Relaxed structures from a DFT study of interstitial O near the interface of amorphous SiO2 on amorphous InGaZnO4

They can include metastable forms and reference structures, such as a clean host or a free molecule. Learned potentials proposed many of the starting structures, and made any amorphous part.

A periodic cell (Ga20In20O151Si35Zn20, charge -2), relaxed in r2SCAN:
246
Lattice="11 0 0 0 11 0 0 0 26.3236" pbc="T T T"
O 4.703 10.348 0.046
O 6.864 4.577 0.101
Si 9.267 10.095 0.091
O 7.577 10.011 0.165
O 9.724 0.589 0.262
O 6.664 1.923 0.361
O 4.581 3.832 0.531
O 1.532 7.532 0.536
Zn 8.818 2.166 0.586
Zn 0.471 5.828 0.551
Ga 6.226 0.195 0.721
O 2.104 2.555 0.679
O 2.059 10.491 0.814
In 5.391 5.848 1.01
O 9.588 6.098 0.988
O 6.703 7.462 1.106
O 9.964 9.125 1.206
Zn 2.949 3.94 1.954
In 8.674 7.588 1.969
Ga 0.889 8.779 1.956
O 8.989 3.347 2.07
In 1.874 1.077 2.198
O 1.046 4.803 2.157
O 6.035 10.82 2.478
O 4.224 5.466 2.688
Zn 4.592 9.435 2.727
Ga 10.636 3.689 2.796
O 2.653 8.529 2.854
O 5.915 2.923 3.064
O 10.87 7.568 3.116
O 0.319 2.044 3.185
O 0.692 10.295 3.184
O 3.062 2.559 3.343
O 3.517 10.986 3.324
Zn 7.801 2.639 3.416
O 8.072 8.579 3.65
Ga 5.502 4.558 3.799
O 6.966 5.685 3.812
Zn 3.602 7.054 3.784
Zn 7.459 10.365 3.819
Zn 0.76 5.996 3.886
In 5.064 1.261 4.004
O 8.498 0.963 4.09
O 5.08 8.273 4.242
Ga 2.235 9.956 4.185
O 10.277 4.681 4.364
In 10.59 0.682 4.636
Zn 6.781 7.431 4.839
In 9.868 8.296 4.845
O 2.329 6.267 4.964
Ga 2.566 2.274 5.124
O 1.726 0.623 5.343
O 6.217 10.921 5.266
O 7.243 3.197 5.428
In 8.32 4.969 5.362
O 4.746 4.756 5.45
O 2.589 9.109 5.741
O 4.276 2.023 5.809
O 8.542 6.96 5.786
O 9.819 10.087 5.758
O 1.773 3.696 5.963
Zn 5.041 9.383 5.957
O 10.036 2.081 6.098
Zn 10.866 3.823 6.136
O 0.148 7.235 6.167
In 7.916 1.26 6.272
Ga 3.068 5.032 6.28
Ga 1.876 7.639 6.595
Ga 5.496 3.514 6.71
O 6.153 7.941 6.866
O 9.477 4.809 7.22
In 2.144 10.609 7.313
O 6.185 1.952 7.526
O 3.016 6.478 7.455
Ga 9.957 6.653 7.5
O 4.298 10.149 7.586
O 6.579 4.866 7.651
O 3.882 4.021 7.764
O 7.854 10.687 7.844
O 0.294 0.168 7.931
Ga 4.745 0.907 7.939
Ga 7.389 8.834 7.893
Zn 9.87 9.962 7.864
Zn 10.604 1.896 8.076
Zn 5.427 6.476 8.167
O 9.091 8.144 8.163
O 2.967 1.33 8.271
O 8.666 2.187 8.325
O 1.668 8.728 8.299
Ga 7.952 3.939 8.571
Ga 2.62 3.078 8.709
O 0.767 3.364 8.782
O 0.308 6.244 8.791
Ga 7.306 1.109 9.291
In 2.262 6.987 9.473
O 4.415 7.488 9.53
O 5.552 0.483 9.605
O 6.805 8.708 9.641
Ga 10.803 4.716 9.681
O 8.925 4.917 9.846
O 6.931 2.994 9.934
In 4.873 9.506 9.909
Zn 0.921 9.645 9.992
O 9.956 9.977 10.056
O 3.458 2.976 10.391
O 0.914 0.479 10.584
Zn 5.247 3.637 10.562
O 6.106 5.564 10.674
O 3.183 5.716 10.881
In 8.404 9.01 10.87
O 8.081 0.581 10.981
O 3.28 10.191 11.027
Ga 10.165 0.65 11.1
O 9.864 2.518 11.224
Ga 7.882 5.636 11.246
O 1.418 8.109 11.172
In 2.706 1.158 11.272
O 0.517 5.025 11.337
Ga 4.733 6.606 11.357
O 8.859 7.103 11.722
In 7.88 2.609 11.833
Zn 2.408 4.236 11.759
O 4.88 8.338 12.105
O 5.724 2.527 12.313
O 1.556 2.578 12.284
Zn 10.823 3.556 12.547
In 0.363 6.814 12.464
O 7.715 4.524 12.708
In 2.806 8.999 12.749
O 7.589 9.287 12.773
O 9.967 10.877 12.847
Zn 7.987 0.133 13.227
O 4.684 5.741 13.238
O 3.576 1.153 13.274
O 5.983 0.104 13.474
Si 5.143 1.509 13.513
O 2.318 7.02 13.549
Ga 5.829 9.132 13.541
Zn 8.578 7.79 13.628
O 10.453 8.364 13.59
O 10.338 5.415 13.651
O 1.399 10.195 13.704
O 2.542 4.397 13.847
Si 10.835 9.931 13.862
O 8.291 1.937 13.956
In 6.057 4.222 13.993
Si 3.266 5.811 14.098
In 2.037 2.348 14.28
O 10.874 2.626 14.282
O 6.722 7.812 14.6
O 4.176 9.239 14.561
O 5.278 2.482 14.79
Si 9.436 2.505 14.977
Si 9.807 5.361 15.156
O 8.75 6.607 15.429
O 10.187 10.21 15.354
O 9.002 3.997 15.474
O 6.43 5.306 15.647
O 3.602 5.965 15.685
Si 7.105 6.723 15.738
O 0.082 5.537 16.134
Si 4.185 9.736 16.11
O 2.062 2.048 16.242
O 9.598 1.603 16.309
O 5.453 10.727 16.26
Si 9.514 0.019 16.569
O 2.861 10.53 16.587
O 7.937 10.689 16.698
O 4.454 3.824 17.084
Si 3.699 5.243 17.124
O 6.827 7.331 17.217
O 4.447 8.53 17.154
Si 6.551 0.26 17.299
Si 2.589 0.984 17.288
O 6.431 1.877 17.418
Si 0.623 5.46 17.631
O 2.182 5.031 17.686
Si 5.07 2.611 17.941
Si 5.412 7.534 17.977
O 10.226 10.656 17.974
O 3.946 1.457 18.053
O 4.552 6.176 18.147
O 0.485 6.955 18.271
O 1.518 0.821 18.494
O 10.687 4.446 18.482
O 6.355 10.659 18.799
Si 0.025 0.598 19.018
O 10.169 1.96 19.208
O 5.436 3.177 19.425
O 5.832 8.147 19.428
O 2.513 8.107 19.578
Si 10.403 3.461 19.724
Si 1.089 7.334 19.707
Si 5.82 9.689 19.957
O 4.263 9.956 20.34
O 3.145 3.998 20.439
O 1.323 5.963 20.514
O 0.121 10.909 20.47
O 9.129 3.975 20.604
O 0.098 8.291 20.555
O 0.687 3.433 20.704
Si 4.729 3.866 20.681
Si 3.254 8.81 20.845
O 5.279 5.373 20.91
Si 1.779 4.537 21.086
O 6.653 9.911 21.314
Si 0.526 9.643 21.359
O 3.963 7.635 21.719
O 2.106 9.55 21.707
O 4.962 2.996 22.022
Si 4.974 6.431 22.088
Si 8.805 3.955 22.19
O 6.405 7.051 22.443
O 7.538 3.009 22.491
O 1.912 4.761 22.675
O 8.477 5.439 22.777
O 8.833 8.054 22.808
O 10.791 9.769 22.77
Si 6.72 10.415 22.863
O 6.049 0.876 23.039
Si 6.107 2.479 23.033
O 10.133 3.477 22.97
Si 7.815 6.865 23.168
O 8.311 10.621 23.155
O 4.349 5.589 23.349
Si 9.38 9.45 23.441
Si 2.897 5.082 23.904
O 6.056 9.378 23.88
O 5.794 3.052 24.512
Si 10.522 3.479 24.547
O 2.941 3.694 24.743
O 0.69 2.386 24.769
O 2.349 6.358 24.759
O 7.574 6.845 24.779
O 9.616 9.323 25.022
O 2.93 0.938 25.092
O 10.866 4.963 25.148
O 2.798 9.109 25.085
O 9.084 3.206 25.289
Si 2.193 2.387 25.401
In 8.674 5.273 25.723
Si 2.739 7.606 25.738
In 6.201 8.442 25.655
Si 3.108 10.509 25.901
Si 5.91 3.278 26.115
O 4.295 7.318 26.214

A periodic cell (Ga20In20O151Si35Zn20, charge +2), relaxed in r2SCAN:
246
Lattice="11 0 0 0 11 0 0 0 26.3236" pbc="T T T"
Si 9.32 10.109 0.127
O 4.731 10.291 0.123
O 7.628 9.986 0.198
O 6.727 1.907 0.423
O 9.764 0.571 0.517
O 1.559 7.484 0.518
Zn 8.84 2.173 0.616
O 4.647 3.763 0.58
Zn 0.458 5.801 0.581
Ga 6.281 0.172 0.734
O 2.159 2.516 0.739
O 2.067 10.419 0.822
In 5.408 5.812 0.914
O 9.552 6.03 1.011
O 6.631 7.496 1.174
O 10.008 9.048 1.178
In 8.628 7.587 1.893
Ga 0.931 8.758 1.87
Zn 3.022 3.893 1.964
In 1.893 1.02 2.195
O 9.071 3.254 2.199
O 1.086 4.756 2.197
O 6.066 10.82 2.508
O 4.324 5.433 2.681
Zn 4.627 9.405 2.659
O 2.739 8.479 2.821
Ga 10.717 3.643 2.869
O 10.993 7.513 3.084
O 6.027 2.877 3.181
O 0.738 10.266 3.161
O 3.515 10.958 3.325
O 0.486 2.056 3.364
O 3.17 2.566 3.446
Zn 7.877 2.515 3.476
Zn 3.693 7.018 3.729
O 8.174 8.573 3.678
Ga 5.579 4.549 3.783
Zn 7.423 10.316 3.849
O 7.041 5.668 3.925
Zn 0.839 5.944 3.869
In 5.04 1.238 3.995
Ga 2.268 9.846 4.133
O 8.568 0.857 4.244
O 5.155 8.262 4.256
O 10.394 4.562 4.512
In 10.66 0.633 4.658
In 9.987 8.219 4.771
O 2.439 6.176 4.938
Zn 6.854 7.439 4.87
Ga 2.562 2.239 5.159
O 6.197 10.928 5.285
O 1.752 0.596 5.422
In 8.434 4.97 5.369
O 4.795 4.615 5.451
O 7.32 3.189 5.596
O 2.654 9.046 5.709
O 10.494 9.894 5.791
O 4.261 1.906 5.921
O 8.623 6.989 5.863
Zn 5.048 9.346 5.947
O 0.208 7.059 6.102
In 7.922 1.247 6.343
O 10.118 1.895 6.32
O 1.896 3.584 6.296
Zn 10.893 3.696 6.319
Ga 3.186 5.013 6.277
Ga 1.922 7.541 6.481
Ga 5.668 3.541 6.729
O 6.233 7.973 6.926
O 9.469 4.805 7.305
In 2.023 10.521 7.25
O 3.055 6.431 7.436
Ga 9.997 6.68 7.482
O 4.273 10.17 7.55
Ga 4.54 0.992 7.64
O 6.163 1.863 7.606
O 8.118 10.585 7.6
O 6.596 4.937 7.691
Zn 10.009 9.892 7.664
O 4.036 3.943 7.898
Ga 7.514 8.858 7.902
O 1.593 8.668 8.19
O 2.785 1.281 8.271
Zn 10.391 1.708 8.32
Zn 5.629 6.621 8.312
O 9.219 8.171 8.296
Ga 2.424 3.079 8.42
O 0.332 0.039 8.472
O 8.529 2.247 8.469
Ga 7.977 4.047 8.599
O 0.584 3.287 8.739
O 0.364 6.217 8.761
Ga 6.895 1.427 9.371
In 2.293 6.999 9.378
O 4.377 7.635 9.485
Ga 10.766 4.725 9.599
O 6.834 9.022 9.626
O 5.093 0.7 9.673
In 4.775 9.614 9.712
Zn 4.891 4.147 9.82
O 6.653 3.256 9.935
O 8.937 4.926 9.933
Zn 0.924 9.632 9.94
O 3.171 3.087 10.234
O 6.221 6.009 10.46
O 3.434 5.622 10.576
O 2.854 10.105 10.702
In 3.134 1.125 10.809
O 10.289 10.274 10.79
O 7.698 0.656 10.874
In 8.361 9.512 10.922
O 1.374 8.025 11.091
Ga 7.893 5.835 11.217
O 0.485 4.981 11.296
Ga 4.753 6.745 11.32
O 9.737 2.504 11.388
Zn 2.328 4.323 11.45
Ga 10.525 0.857 11.732
O 8.907 7.307 11.679
O 1.23 1.557 11.781
In 7.71 2.651 11.788
O 4.733 8.492 12.079
In 0.147 6.909 12.344
O 5.705 2.52 12.399
Zn 10.465 3.863 12.546
O 7.642 4.623 12.597
In 2.677 8.959 12.715
O 7.532 9.448 12.857
O 3.55 1.125 12.957
O 4.566 5.721 13.08
O 9.893 0.042 13.334
O 2.426 4.204 13.379
O 2.188 6.885 13.411
Si 5.037 1.509 13.521
O 10.279 5.479 13.629
Zn 8.493 7.885 13.597
Ga 5.717 9.165 13.57
O 5.864 0.118 13.667
Zn 7.865 0.198 13.657
In 1.86 2.127 13.719
O 10.397 8.397 13.656
O 1.351 10.202 13.744
In 5.942 4.22 13.868
Si 3.111 5.628 13.892
O 8.175 2.075 13.996
O 10.815 2.65 14.044
Si 10.811 9.899 14.099
O 6.612 7.763 14.497
O 4.029 9.211 14.559
O 4.968 2.539 14.749
Si 9.441 2.519 14.934
Si 9.785 5.428 15.17
O 8.662 6.614 15.339
O 9.105 4.003 15.493
O 6.363 5.243 15.531
O 3.429 5.551 15.483
Si 7.021 6.672 15.648
O 10.336 10.026 15.659
O 1.86 2.677 15.826
O 2.509 1.471 15.922
O 0.042 5.668 16.132
O 9.738 1.533 16.171
Si 4.1 9.546 16.153
O 5.339 10.567 16.327
O 7.879 10.765 16.456
Si 9.486 10.999 16.623
O 2.788 10.241 16.837
Si 3.588 5.053 17.03
O 4.379 8.26 17.048
O 4.264 3.591 17.097
O 6.788 7.238 17.139
Si 6.507 0.143 17.268
O 6.288 1.745 17.415
Si 2.591 0.71 17.458
Si 0.561 5.517 17.648
O 2.092 4.998 17.659
Si 5.374 7.344 17.93
Si 4.977 2.492 18.024
O 4.549 5.958 17.983
O 9.928 10.759 18.149
O 1.232 0.981 18.216
O 3.848 1.314 18.232
O 0.508 7.001 18.296
O 10.588 4.523 18.481
O 6.492 10.463 18.732
Si 10.866 0.711 19.064
O 10.036 2.07 19.289
O 5.402 3.134 19.439
O 5.782 7.997 19.36
O 2.577 8.058 19.605
Si 1.115 7.362 19.738
Si 10.339 3.579 19.772
Si 5.877 9.54 19.909
O 4.331 9.904 20.256
O 0.276 0.02 20.444
O 3.139 4.032 20.409
O 0.147 8.392 20.521
O 1.289 5.998 20.575
O 0.675 3.475 20.668
Si 4.715 3.881 20.691
O 9.129 4.136 20.712
O 5.286 5.383 20.892
Si 3.318 8.796 20.853
Si 1.779 4.556 21.088
Si 0.604 9.72 21.341
O 6.695 9.745 21.274
O 2.182 9.588 21.687
O 4.046 7.659 21.762
O 4.948 3.024 22.037
Si 5.025 6.418 22.108
Si 8.824 3.98 22.296
O 7.532 3.053 22.536
O 6.482 6.985 22.471
O 1.946 4.69 22.682
O 10.828 9.847 22.727
O 6.065 0.842 22.846
Si 6.739 10.372 22.789
O 8.912 8.055 22.881
Si 6.104 2.438 22.999
O 10.16 3.425 23.016
O 8.545 5.42 23.052
O 8.322 10.617 23.09
Si 7.865 6.898 23.257
O 4.384 5.563 23.355
Si 9.435 9.504 23.425
Si 2.928 5.05 23.9
O 6.071 9.402 23.874
O 5.774 2.878 24.528
Si 10.573 3.429 24.587
O 2.354 6.339 24.718
O 0.74 2.34 24.832
O 2.972 3.692 24.801
O 7.594 6.941 24.868
O 9.709 9.489 25.008
O 2.834 9.085 25.082
O 2.993 0.916 25.157
O 10.906 4.92 25.187
O 9.136 3.161 25.337
Si 2.248 2.366 25.441
In 8.715 5.265 25.641
Si 2.754 7.568 25.7
In 6.186 8.462 25.652
Si 3.14 10.465 25.916
Si 5.949 3.219 26.097
O 4.31 7.278 26.175
O 6.883 4.556 26.32

A periodic cell (Ga20In20O151Si35Zn20), relaxed in r2SCAN:
246
Lattice="11 0 0 0 11 0 0 0 26.3236" pbc="T T T"
Si 9.311 10.071 0.118
O 4.749 10.283 0.079
O 7.62 9.959 0.201
O 9.76 0.548 0.427
O 6.724 1.882 0.392
O 1.564 7.466 0.514
Zn 8.843 2.147 0.616
O 4.647 3.738 0.556
Zn 0.457 5.782 0.594
Ga 6.278 0.153 0.74
O 2.168 2.499 0.737
O 2.091 10.416 0.814
In 5.415 5.782 0.918
O 9.552 6.024 0.995
O 6.654 7.452 1.158
O 10.008 9.041 1.188
In 8.641 7.568 1.912
Ga 0.942 8.73 1.896
Zn 3.007 3.883 1.982
In 1.9 1.002 2.205
O 9.055 3.24 2.186
O 1.074 4.737 2.2
O 6.065 10.797 2.506
O 4.322 5.408 2.672
Zn 4.634 9.388 2.718
O 2.732 8.466 2.832
Ga 10.699 3.622 2.871
O 10.979 7.479 3.075
O 0.748 10.253 3.144
O 6.017 2.856 3.166
O 0.457 2.023 3.331
O 3.518 10.945 3.328
Zn 7.873 2.497 3.484
O 3.149 2.553 3.452
Zn 3.69 7 3.742
O 8.175 8.567 3.675
Ga 5.583 4.53 3.783
O 7.044 5.651 3.908
Zn 0.817 5.918 3.915
Zn 7.418 10.308 3.883
In 5.042 1.223 4.014
O 8.572 0.844 4.248
Ga 2.258 9.85 4.157
O 5.157 8.229 4.269
O 10.381 4.533 4.512
In 10.656 0.632 4.678
In 9.982 8.199 4.771
O 2.445 6.143 4.928
Zn 6.855 7.426 4.885
Ga 2.571 2.234 5.181
O 6.171 10.91 5.288
O 1.766 0.585 5.408
O 4.798 4.612 5.446
In 8.425 4.96 5.379
O 7.31 3.178 5.577
O 2.688 9.026 5.707
O 8.62 6.979 5.849
O 10.619 9.846 5.754
O 4.271 1.915 5.923
Zn 5.044 9.334 5.982
O 0.215 7.009 6.073
O 10.117 1.884 6.33
O 1.887 3.584 6.3
Ga 3.192 5.015 6.286
In 7.937 1.269 6.373
Zn 10.88 3.675 6.359
Ga 1.908 7.549 6.51
Ga 5.669 3.545 6.735
O 6.251 7.982 6.952
O 9.458 4.801 7.3
In 2.032 10.509 7.262
O 3.041 6.423 7.443
O 8.221 10.527 7.445
Ga 10.02 6.654 7.483
O 6.162 1.873 7.621
Zn 10.079 9.831 7.621
O 4.263 10.187 7.576
Ga 4.53 1.007 7.669
O 6.618 4.944 7.668
O 4.029 3.936 7.877
Ga 7.546 8.878 7.904
O 1.564 8.638 8.147
O 2.759 1.301 8.226
O 9.238 8.143 8.281
Zn 10.365 1.672 8.37
Ga 2.393 3.085 8.402
Zn 5.713 6.657 8.373
O 0.336 0.018 8.453
O 8.505 2.256 8.498
Ga 7.984 4.068 8.62
O 0.557 3.279 8.75
O 0.392 6.188 8.74
Ga 6.826 1.526 9.445
In 2.305 7.02 9.396
O 4.377 7.699 9.468
O 6.885 9.19 9.608
O 5.046 0.77 9.683
Ga 10.805 4.731 9.652
Zn 4.846 4.155 9.789
In 4.791 9.673 9.759
O 6.627 3.357 9.951
O 8.974 4.909 9.963
Zn 0.897 9.689 9.972
O 3.126 3.102 10.205
O 6.342 6.219 10.393
O 3.555 5.619 10.547
O 2.806 10.148 10.645
In 3.047 1.163 10.85
O 7.677 0.767 10.9
In 8.402 9.713 10.93
O 10.351 10.441 10.89
O 1.372 8.047 11.075
Ga 7.955 5.896 11.226
O 0.593 5.071 11.293
Ga 4.824 6.828 11.275
Zn 2.403 4.356 11.481
O 9.831 2.556 11.587
O 8.994 7.353 11.663
In 7.801 2.723 11.84
Ga 10.669 0.938 11.995
O 4.746 8.603 12.004
O 1.344 1.7 12.057
O 5.786 2.488 12.399
In 0.137 6.985 12.369
Zn 10.739 3.893 12.613
O 7.543 4.693 12.57
In 2.684 9.044 12.683
O 7.508 9.45 12.799
O 3.676 0.888 12.857
O 4.655 5.929 13.072
O 2.691 4.302 13.371
O 2.204 6.969 13.397
O 9.818 10.969 13.403
Si 5.084 1.448 13.454
O 10.184 5.546 13.588
Zn 8.478 7.901 13.56
Ga 5.723 9.175 13.551
Zn 7.877 0.178 13.697
O 1.298 10.163 13.731
O 5.932 0.114 13.794
In 5.825 4.216 13.798
O 10.364 8.375 13.809
Si 3.199 5.781 13.876
In 2.348 2.208 14.04
O 8.026 2.083 14.115
Si 10.79 9.891 14.198
O 10.649 2.133 14.303
O 0.528 3.319 14.289
O 6.617 7.74 14.429
O 4.034 9.183 14.511
O 4.648 2.523 14.588
Si 9.233 2.466 15.129
Si 9.765 5.451 15.144
O 8.619 6.597 15.392
O 9.123 4.015 15.508
O 6.343 5.203 15.463
O 3.469 5.689 15.478
Si 6.973 6.648 15.598
O 10.352 10.133 15.758
O 2.055 1.823 15.977
O 0.012 5.717 16.115
Si 3.999 9.575 16.102
O 5.304 10.491 16.335
O 9.38 1.559 16.448
O 7.819 10.59 16.545
O 2.689 10.354 16.607
Si 9.394 10.964 16.754
O 4.329 3.665 17.001
Si 3.584 5.084 16.99
O 6.642 7.259 17.055
O 4.201 8.294 17.051
Si 2.423 0.869 17.175
Si 6.441 0.109 17.265
O 6.237 1.721 17.314
O 2.073 4.936 17.575
Si 0.554 5.488 17.607
Si 4.899 2.465 17.903
Si 5.256 7.399 17.88
O 3.742 1.341 18.025
O 4.462 6 18.01
O 1.221 0.839 18.257
O 0.527 6.959 18.292
O 9.858 10.696 18.27
O 10.592 4.491 18.46
O 6.4 10.55 18.784
Si 10.879 0.652 19.1
O 10.056 2.03 19.322
O 5.72 8.046 19.303
O 5.323 3.059 19.36
O 2.569 8.062 19.604
Si 1.117 7.347 19.728
Si 10.346 3.547 19.753
Si 5.832 9.56 19.916
O 3.129 4.017 20.423
O 4.308 9.906 20.353
O 0.247 0.004 20.525
O 0.134 8.37 20.506
Si 4.709 3.816 20.633
O 1.305 6 20.589
O 0.668 3.479 20.671
O 9.132 4.11 20.697
O 5.304 5.313 20.856
Si 3.303 8.762 20.875
Si 1.773 4.549 21.093
O 6.699 9.708 21.265
Si 0.589 9.678 21.363
O 4.033 7.586 21.735
O 2.159 9.511 21.736
O 4.972 2.959 21.98
Si 5.021 6.35 22.065
Si 8.829 3.939 22.278
O 6.471 6.931 22.432
O 7.547 2.996 22.517
O 1.924 4.674 22.691
O 10.829 9.759 22.764
Si 6.742 10.325 22.781
O 6.073 0.796 22.861
O 8.891 8 22.856
Si 6.11 2.397 22.974
O 10.164 3.399 23.011
O 8.528 5.373 23.037
O 8.326 10.565 23.089
Si 7.842 6.847 23.236
O 4.384 5.503 23.321
Si 9.419 9.434 23.429
Si 2.927 5.027 23.892
O 6.079 9.342 23.857
O 5.773 2.864 24.496
Si 10.574 3.415 24.585
O 2.378 6.326 24.71
O 0.741 2.326 24.833
O 2.971 3.671 24.794
O 7.569 6.896 24.844
O 9.665 9.387 25.015
O 2.994 0.902 25.139
O 2.841 9.067 25.079
O 10.913 4.907 25.18
O 9.139 3.149 25.334
Si 2.25 2.349 25.442
In 8.714 5.247 25.64
Si 2.762 7.552 25.702
In 6.191 8.438 25.656
Si 3.152 10.453 25.907
Si 5.946 3.195 26.071
O 4.316 7.258 26.181
O 6.881 4.53 26.299

A periodic cell (Ga20In20O151Si35Zn20, charge +2, net moment 2 μB), relaxed in r2SCAN:
246
Lattice="11 0 0 0 11 0 0 0 26.3236" pbc="T T T"
O 6.893 4.556 0.042
Si 9.297 10.103 0.122
O 7.605 9.993 0.222
O 4.698 10.307 0.174
O 9.764 0.575 0.426
O 6.722 1.916 0.433
Zn 0.464 5.82 0.54
O 1.554 7.506 0.529
Zn 8.852 2.177 0.567
O 4.641 3.777 0.582
Ga 6.265 0.184 0.742
O 2.146 2.538 0.741
O 2.034 10.433 0.843
In 5.411 5.826 0.916
O 9.565 6.064 0.992
O 6.652 7.495 1.157
O 10.001 9.091 1.211
In 8.643 7.596 1.91
Ga 0.913 8.791 1.873
Zn 3.033 3.914 1.954
O 9.121 3.27 2.144
In 1.907 1.048 2.203
O 1.109 4.793 2.174
O 6.066 10.851 2.525
Zn 4.616 9.434 2.63
O 4.334 5.454 2.691
Ga 10.748 3.667 2.84
O 2.721 8.506 2.821
O 10.969 7.565 3.11
O 6.04 2.913 3.188
O 0.724 10.287 3.218
O 3.514 10.983 3.343
O 0.527 2.096 3.39
O 3.19 2.588 3.443
Zn 7.896 2.56 3.397
Zn 3.691 7.043 3.713
O 8.16 8.588 3.679
Ga 5.591 4.58 3.794
Zn 0.851 5.997 3.824
Zn 7.455 10.353 3.84
O 7.057 5.693 3.914
In 5.067 1.259 3.987
Ga 2.28 9.857 4.142
O 8.574 0.925 4.199
O 5.148 8.29 4.229
O 10.42 4.616 4.471
In 10.66 0.661 4.656
Zn 6.858 7.462 4.845
In 9.965 8.284 4.802
O 2.433 6.205 4.928
Ga 2.551 2.239 5.142
In 8.47 4.994 5.349
O 6.245 10.963 5.317
O 1.736 0.606 5.475
O 4.822 4.656 5.479
O 7.348 3.243 5.605
O 2.65 9.079 5.728
O 10.114 10.025 5.846
O 4.26 1.906 5.89
O 8.633 6.992 5.879
Zn 5.074 9.365 5.904
O 0.2 7.162 6.131
Zn 10.934 3.767 6.248
Ga 3.18 5.031 6.249
In 7.977 1.275 6.299
O 10.152 1.975 6.266
O 1.929 3.589 6.303
Ga 1.926 7.575 6.497
Ga 5.734 3.6 6.744
O 6.252 8.022 6.909
O 9.518 4.818 7.31
In 2.106 10.57 7.31
O 2.975 6.397 7.448
Ga 4.66 0.996 7.527
Ga 9.967 6.723 7.476
O 4.315 10.187 7.534
O 6.225 1.927 7.583
O 6.65 4.951 7.76
Zn 9.999 9.989 7.794
O 4.111 3.986 7.942
Ga 7.495 8.926 7.916
O 7.956 10.762 7.884
Zn 10.553 1.815 8.226
O 1.635 8.708 8.206
Zn 5.654 6.624 8.266
O 9.196 8.252 8.263
O 2.977 1.323 8.359
O 0.405 0.108 8.471
O 8.666 2.247 8.453
Ga 2.537 3.12 8.489
Ga 8.045 4.008 8.614
O 0.713 3.342 8.842
O 0.281 6.297 8.824
Ga 7.174 1.244 9.258
In 2.234 7.02 9.388
O 4.375 7.551 9.436
O 6.8 8.839 9.639
O 5.381 0.553 9.669
Ga 10.784 4.764 9.651
In 4.781 9.52 9.654
Zn 5.075 4.121 9.796
O 6.767 3.11 9.927
O 8.938 4.918 9.97
Zn 0.949 9.673 9.964
O 3.317 3.123 10.33
O 6.104 5.825 10.507
O 10.135 10.095 10.609
In 3.643 1.143 10.708
O 3.249 5.721 10.677
O 2.941 10.2 10.664
O 7.886 0.598 10.948
In 8.294 9.187 10.987
O 1.07 1.247 11.114
O 1.379 8.085 11.123
Ga 7.812 5.73 11.252
Ga 4.677 6.71 11.316
O 9.714 2.506 11.418
O 0.505 4.961 11.354
Ga 9.734 0.668 11.469
Zn 2.377 4.307 11.549
O 8.775 7.217 11.716
In 7.647 2.661 11.843
O 1.216 2.196 11.874
O 4.713 8.46 12.036
O 5.63 2.514 12.431
In 0.21 6.891 12.396
Zn 10.523 3.814 12.632
O 7.532 4.594 12.668
In 2.677 9.018 12.69
O 3.373 1.179 12.872
O 7.474 9.426 12.94
O 4.499 5.726 13.11
O 9.768 10.991 13.213
Si 4.875 1.494 13.484
O 2.356 4.285 13.507
O 2.155 6.958 13.474
O 5.752 0.143 13.609
O 10.216 5.494 13.633
O 10.328 8.389 13.583
Ga 5.684 9.095 13.561
O 1.274 10.206 13.602
Zn 8.451 7.817 13.661
Zn 7.764 0.17 13.838
In 5.801 4.202 13.907
O 8.249 2.047 13.998
Si 3.074 5.72 13.964
Si 10.749 9.912 13.985
O 10.978 2.632 14.119
In 2.211 2.387 14.419
O 6.526 7.598 14.407
O 4.025 9.209 14.517
O 4.551 2.526 14.693
Si 9.544 2.494 14.93
Si 9.751 5.423 15.186
O 8.593 6.576 15.396
O 9.142 3.967 15.484
O 3.418 5.643 15.537
O 6.342 5.14 15.578
Si 6.933 6.606 15.642
O 10.285 10.04 15.55
O 0.014 5.702 16.132
Si 4.042 9.684 16.094
O 9.774 1.528 16.189
O 5.39 10.564 16.249
O 1.883 2.036 16.321
O 7.877 10.81 16.398
O 2.755 10.558 16.495
Si 9.501 10.992 16.591
O 4.325 3.711 17.102
Si 3.553 5.113 17.082
O 6.61 7.303 17.052
O 4.212 8.443 17.096
Si 6.499 0.193 17.227
Si 2.446 0.933 17.337
O 6.265 1.795 17.335
O 2.044 4.952 17.643
Si 0.526 5.515 17.652
Si 5.238 7.484 17.904
Si 4.949 2.521 17.986
O 4.415 6.104 18.024
O 3.811 1.374 18.103
O 9.93 10.701 18.105
O 0.507 6.996 18.305
O 1.337 0.679 18.47
O 10.542 4.522 18.467
O 6.474 10.548 18.709
Si 10.858 0.609 19.095
O 10.088 2.026 19.213
O 5.745 8.096 19.319
O 5.391 3.108 19.43
O 2.56 8.121 19.586
Si 10.326 3.53 19.732
Si 1.136 7.357 19.74
Si 5.854 9.627 19.892
O 4.316 9.984 20.27
O 3.117 3.929 20.43
O 1.384 5.982 20.534
O 0 10.945 20.547
O 0.148 8.323 20.575
O 0.643 3.482 20.655
Si 4.703 3.854 20.681
O 9.095 4.049 20.669
Si 3.292 8.868 20.834
O 5.198 5.391 20.852
Si 1.775 4.525 21.08
O 6.687 9.8 21.256
Si 0.543 9.681 21.382
O 4.015 7.71 21.733
O 2.143 9.658 21.653
O 4.983 3.035 22.043
Si 4.968 6.442 22.06
Si 8.821 3.948 22.261
O 6.44 6.979 22.414
O 7.559 2.998 22.552
O 1.914 4.688 22.68
O 10.849 9.73 22.821
Si 6.745 10.374 22.79
O 6.062 0.836 22.905
O 8.863 8.024 22.855
Si 6.117 2.435 23.017
O 10.172 3.441 22.989
O 8.508 5.399 22.976
O 8.334 10.592 23.094
Si 7.817 6.86 23.204
O 4.34 5.596 23.324
Si 9.409 9.443 23.442
Si 2.902 5.064 23.889
O 6.075 9.387 23.865
O 5.783 2.91 24.538
Si 10.565 3.453 24.561
O 2.341 6.347 24.734
O 0.727 2.364 24.833
O 2.965 3.707 24.798
O 7.539 6.886 24.82
O 9.622 9.382 25.036
O 2.822 9.101 25.1
O 2.974 0.927 25.176
O 10.895 4.944 25.163
O 9.121 3.19 25.301
Si 2.235 2.386 25.441
In 8.706 5.281 25.639
In 6.206 8.45 25.637
Si 2.748 7.579 25.709
Si 3.116 10.478 25.938
Si 5.95 3.232 26.109
O 4.306 7.292 26.184
